DFT results

Calculations on the (110) surface of 3C-SiC (F-43m) (15.4 Å film, hydrogen-capped) with PBE yield an electron affinity (EA) of 3.37 eV.
Calculations on the (001) ZrS2 surface (P2_1/c, #14) (6.2 Å film) with PBEsol yield a specific surface energy of 0.64 J/m2.
Calculations on SnPbHg2 (Cmmm, #65) with PBEsol yield a DOS near E_F (about ±0.4 eV) of 0.436 states/eV per atom and a highest Γ-point phonon frequency of the simulation cell of 99.72 1/cm.
With rSCAN, we obtain for the (010) surface plane of thenardite (Na2SO4) (4.9 Å film) an E_vac − E_VBM of 6.82 eV.
With HSE06, we obtain for a sheet of BiSb3SeTe5 (Cm, #8) (1 layer) a computed bandgap of 1.04 eV.
With PBE+D3, we obtain for the point defect As_Se in In4TeSeS2 (P3m1, #156) (1 in 4) (remark: doubtful: the moment doesn't fit the electron count, so bands are partly filled on this k-mesh) a net spin magnetization integrated over the cell of 0.555 μB and a maximum spin magnetic moment on a single atom of 0.042 μB.
Calculations on a neutral Li interstitial in PbSb2O6-type SrSb2O6 (P-31m) (27-atom cell, from the pure elements) with MACE-MPA-0 (machine-learned potential) yield a defect formation enthalpy ΔH_f of -1.44 eV.
With PET-MAD-S 1.6 (machine-learned potential), we obtain for a neutral S vacancy (site 1 of 6) in HfNbSnS6 (P3m1) (36-atom cell, from the pure elements) (remark: doubtful: it includes the strain energy of another functional's geometry) a defect formation enthalpy ΔH_f of 1.90 eV.
Calculations on the (100) surface of InGaTe5 (I-4) (15.9 Å film) with PBE yield an electron affinity (EA) of 3.94 eV.
With PBEsol, we obtain for the neutral point defect V_P in FeLiP (P4/nmm, #129) (24-atom cell, from the pure elements) a defect formation enthalpy ΔH_f of 4.20 eV.
With r2SCAN+D3(BJ)-ATM, we obtain for Cd4S3Te (R-3m, #166) a computed bandgap of 0.00 eV.
Experimentally, GaSe (phase not stated) has an electron affinity of 3.35 eV. Calculations on a sheet of β-GaSe (P6_3/mmc, #194) (1 layer) with LDA yield an electron affinity (EA) of 3.91 eV.
Calculations on the point defect O_N in Ti3CN2 (P-3m1, #164) (1 in 8) with PBEsol (remark: doubtful: it includes the strain energy of another functional's geometry) yield a ΔE_sub of -1.38 eV.
With PBEsol, we obtain for the neutral point defect V_S (site 10 of 12) in ZrHf3Ca4S12 (Pm, #6) (40-atom cell) a greatest distance moved by any host atom of 0.429 Å.
With rev-vdW-DF2, we obtain for a sheet of Sb2SeTe2 (R3m, #160) (1 layer) (remark: doubtful) an E_vac − E_VBM of 5.15 eV.
Calculations on the (001) orthorhombic NaO4Cl surface (Cmcm, #63) (10.7 Å film) with PBEsol yield an electron affinity (EA) of 2.08 eV.
With AM05, we obtain for the neutral point defect Al_In in AlInPAs (P3m1, #156) (36-atom cell, from the pure elements) (remark: doubtful: it includes the strain energy of another functional's geometry) a defect formation enthalpy ΔH_f of -0.66 eV.
Calculations on the (110) surface of SnGe (F-43m) (6.5 Å film, hydrogen-capped) with PBE+D3(BJ) yield an excess energy per unit surface area vs. the bulk and free H2 molecules of 0.557 J/m2.
Calculations on the (11-20) InBP2 surface (R3m, #160) (7.3 Å film) with PBEsol yield an E_vac − E_VBM of 5.01 eV.
Calculations on the (111) Cs2SeBr6 surface (Fm-3m, #225) (18.5 Å film) with SCAN (remark: doubtful: it includes the strain energy of another functional's geometry) yield a specific surface energy of 0.10 J/m2.
With WC, we obtain for the neutral point defect Br_i in PbFCl-type BaFBr (24-atom cell) (remark: doubtful) a net spin magnetization integrated over the cell of 0.333 μB and a maximum spin magnetic moment on a single atom of 0.122 μB.
Calculations on Y3LiS3Te2 (P-62m, #189) with LDA yield a formation enthalpy of -1.32 eV atom⁻¹.
When ZnS (phase not stated) is measured, the ionisation energy is 7.5 eV. With PBEsol, we obtain for the (10-10) wurtzite ZnS surface (P6_3mc, #186) (9.8 Å film) an E_vac − E_VBM of 5.95 eV.
Calculations on the (100) FeLiAs surface (P4/nmm, #129) (7.6 Å film) with PBE yield a total magnetic moment per atom of 0.59 μB per atom.
With PBE, we obtain for the (111) SnCs2I6 double perovskite surface (20.9 Å film) a mean nearest-neighbour distance of 3.189 Å, an extent of the slab's atomic coordinates along the surface normal of 17.28 Å and a minimum atomic pair distance r_min of 2.899 Å.
With LDA, we obtain for the point defect As_Si (site 2 of 2) in SnGe5Si2 (P3m1, #156) (1 in 8) a DOS near E_F (about ±0.4 eV) of 0.129 states/eV per atom.
Calculations on Cs2PbSnIBr5 (Pmmm) with SevenNet-l3i5 (machine-learned potential) yield a formation enthalpy of -1.31 eV atom⁻¹.
With r2SCAN+D4, we obtain for the neutral point defect V_Tl in B2 TlCa (32-atom cell) a DOS near E_F (about ±0.4 eV) of 0.479 states/eV per atom.
Calculations on a sheet of Pd5CoI2 (I4/mmm, #139) (1 layer) with rVV10 yield a workfunction of 4.74 eV.
With PBEsol, we obtain for Al2PAs (P3m1, #156) a computed largest spacing between adjacent energy levels near the Fermi level of 1.653 eV and a computed E_LUMO − E_HOMO of 1.653 eV.
Calculations on Cd2Hg6SeSTe6 (R3m) with PET-MAD-S 1.6 (machine-learned potential) yield a formation enthalpy of -0.31 eV atom⁻¹.
Calculations on Al2ZrO5 (Cmcm) with LDA yield an electron effective mass of 1.46 m0.